Simulation summary

We ran r2SCAN+rVV10 on the reaction O-Fe(C5H5)* + H2O + H2O → O-Fe(OH)* + CpH + H2O (co-reactant's ligand exchange; following O-H* + FeCp2 → O-Fe(C5H5)* + CpH; the grafted Fe is bonded to one O and one OH of the surface) on α-cristobalite SiO2(101) with 4.9 single silanols per nm² (1.63 nm² cell) and found that its interatomic distance of the newly created Fe-O bond in the reaction product is 1.84 Å.